## Ti at the Σ7 (321)[-111] symmetric tilt grain boundary in fcc Cu, substituting for Cu, 1.05 solute atoms per nm²
r2SCAN + Landauer transport results
remark: this method missed its lab check on pure metals' clean boundaries; may not be converged
additional specific resistance due to the solute: 0.127 fΩ m²
ASR (area-specific resistance): 0.284 fΩ m²
average probability of electron reflection: 24.5 %
G/A (Landauer): 0.8639 ×10¹⁵ S/m²